Computed values

ZrSc3N4 (Pm-3m) / PET-OMAD-S (machine-learned potential) / modulus of rigidity (Hill average): 173.0 GPa / E_Hill: 405.9 GPa / C11: 454.0 GPa / C12: 83.02 GPa / C44: 165.2 GPa
tetragonal Zn2HgSeTe2 (I-4m2, #119) / GGA-PBEsol / modulus of rigidity (Hill average): 20.60 GPa / E_Hill: 54.49 GPa / C11: 83.95 GPa / C12: 27.22 GPa / C13: 42.65 GPa